crystal & symmetry & case & theory & remark & bulk modulus [GPa] \\
\hline
tetragonal Au-Ni-Sn compound Au2NiSn & #123 & - & GAM & - & 103 \\
trigonal SnLaSbO6 & #162 & - & MACE-MPA-0 (machine-learned potential) & - & 104 \\
tetragonal tantalum gold antimonide TaAu6Sb & #123 & - & PBEsol & - & 146 \\
tetragonal ZnAg2Ba2O2Se2 & #139 & - & PBEsol & - & 72 \\
trigonal MoHfSe3Te & #156 & - & r2SCAN+rVV10 & - & 37 \\
tetragonal calcium iridium indium silicide Ca2Ir4InSi3 & #115 & - & SevenNet-l3i5 (machine-learned potential) & - & 142 \\
GaAl4Sb2As3 & I-4m2 & - & PBEsol & - & 64 \\
hexagonal La-Pd-Ni compound LaPd3Ni2 & #191 & - & N12 & - & 137 \\
rhombohedral Sb4Se3 & #166 & - & PET-OMAD-S (machine-learned potential) & - & 39 \\
trigonal Sn3S2Se4 & #156 & - & MACE-MPA-0+D3(BJ) (machine-learned potential) & - & 31 \\
cubic Zr-Cu-Ni-Sn compound Zr4Cu3Ni5Sn4 & #215 & - & PBEsol & - & 154 \\
tetragonal Mg-Ni-In compound Mg5NiIn & #123 & - & MACE-MPA-0 (machine-learned potential) & - & 43 \\
trigonal tantalum tungsten molybdenum sulfide TaWMo2S8 & #156 & - & r2SCAN+D3(BJ) & - & 60 \\
monoclinic Au-Ag-In compound AuAg2In4 & #12 & - & PET-OMAD-S (machine-learned potential) & - & 69 \\
tetragonal Al2CoNi2MnTi2 & #115 & - & PET-OMat-S (machine-learned potential) & - & 172 \\
ZrTiPt2Si2 & R3m & - & r2SCAN & - & 172 \\
orthorhombic Co-Pt-Pd compound Co2PtPd & #47 & - & PET-OMat-S (machine-learned potential) & - & 149 \\
hexagonal potassium barium arsenide KBaAs & #189 & - & r2SCAN & - & 27 \\
tetragonal La-Co-In compound LaCoIn6 & #123 & - & HSE06 & - & 66 \\
hexagonal scandium indium sulfide Sc2InS & #194 & - & r2SCAN & - & 82 \\
monoclinic ruthenium tantalum carbide Ru2Ta2C3 & #12 & keeping the Cr2Ta2C3 lattice & MACE-MPA-0 (machine-learned potential) & - & 467 \\
orthorhombic tantalum vanadium boride TaVB4 & #51 & - & r2SCAN & - & 303 \\
rhombohedral nickel chromium tin oxide NiCr2SnO6 & #146 & - & SevenNet-0 (machine-learned potential) & - & 169 \\
Hf3Co2Cu3 & P-62m & - & SevenNet-0 (machine-learned potential) & doubtful: it relaxed to a cell whose proportions differ from the given one's by over 8% & 111 \\